Ni3Cu2Ge (Cmmm, no. 65) by HSEsol -> volume 11 Å³ per atom
AlGe (P-1, no. 2) by DFT-PBEsol -> volume 21 Å³ per atom